Computed values

At the LDA level, CuPt-ordered Ga2AsSb (space group R3m) (-2.25% biaxial strain in the (0001) plane) shows a ΔE vs. the undeformed cell of 11.67 meV atom⁻¹ and a direction-averaged in-plane stress σ_ip (positive for tension) of -3.457 GPa. According to LDA, hcp iron (remark: doubtful) has a K_0 of 350 GPa. When Fe (Im-3m) is measured, the bulk modulus is 168 GPa (293 K). At the LDA level, trigonal MgBe₂N₂ (space group P3̄m1, #164) (remark: doubtful: it includes the strain energy of another functional's geometry) shows a ΔE_f of -1.36 eV per atom. At the PBE level, SiC (space group Imm2) shows a K_0 of 197 GPa. In the lab, SiC (phase not stated) shows a bulk modulus of 224 GPa.